Within DFT (r2SCAN), the recoil ejection of N from the surface of GaN(0001) with three F for every four top Ga atoms (momentum imparted along the outward normal to N lying 2.34 Å below the uppermost atom and held to the surface by 4 N-Ga bonds, 1.05 nm² surface cell at 0 K) is found to have a pre-kick mean N-Ga bond length to the surface of 1.97 Å, a Bader charge on the kicked N atom before the kick of -1.55 e and an avg. Bader charge (bonded Ga neighbors, pre-kick) of 1.70 e.